Simulation summary

compound	symmetry	system	functional	result
Be3CdHg2Te6	#122	-	r²SCAN+rVV10	theoretical bandgap energy 1.5 eV
Be7Al2C2N4	R-3c	(11-20) surface	DFT (r2SCAN)	E_vac − E_VBM 4.8 eV
CdO2	#58	-	r²SCAN+rVV10	G 35 GPa; tensile modulus 96 GPa
CuSr2LiAs2	#187	-	r²SCAN+rVV10	G 43 GPa; tensile modulus 102 GPa
ScMgCu4	F-43m	(110) surface	DFT (r2SCAN)	work function Φ 4.2 eV
Ti2HfBa3N6	#64	-	DFT (r2SCAN)	magnetic moment per atom 0.0 μB per atom
BeZn7TeSe7	#160	-	DFT (r2SCAN)	G 31 GPa; tensile modulus 80 GPa
Zr15Pb6N10	#164	-	DFT (r2SCAN)	atomic volume 17 Å³ per atom
N3S4O2F	#14	-	r²SCAN+rVV10	atomic volume 16 Å³ per atom
HfK2O3	#71	-	r²SCAN+rVV10	ΔH_f -2.6 eV/atom
Sn3CdAg2Se2S6(01-12)	#166	-	r²SCAN+rVV10	E_vac − E_VBM 5.5 eV
YInNHS2	R-3m	-	HSEsol	atomic volume 18 Å³ per atom